compound	space group	theory	electron density of states mass [m_e]	effective density of conduction states at 300 K [per cm³]	distance to the next conduction band [eV]	hole mass [m_e]	hole density of states mass [m_e]	effective density of valence states at 300 K [per cm³]
Rb4SnS4 (rubidium tin sulfide)	No. 218	r²SCAN+rVV10	0.46	7.8e+18	0.37	22	16	1.5e+21
SmTb2YN4 (samarium terbium yttrium nitride)	No. 10	r2SCAN	0.51	9.1e+18	0.00	0.49	1.0	2.6e+19
LiSr2CN2Br3	No. 227	r2SCAN	0.38	6e+18	0.31	7.2	13	1.2e+21
BPSe4	No. 16	r²SCAN+rVV10	2.1	7.5e+19	0.20	1.3	2.2	8.2e+19
KAgCdSe2 (potassium silver cadmium selenide)	No. 67	r²SCAN+rVV10	0.29	3.9e+18	0.73	0.77	0.96	2.3e+19
CsK3Tl2Cl6 (cesium potassium thallium chloride)	No. 12	r²SCAN+rVV10	1.5	4.5e+19	0.06	3.5	3.4	1.6e+20
La2Si3O9	No. 176	r2SCAN	2.8	1.2e+20	0.06	3.8	5.8	3.5e+20
Rb2Tl3NpO6 (rubidium thallium neptunium oxide)	No. 12	r2SCAN	38	5.8e+21	0.66	1.2	1.3	3.6e+19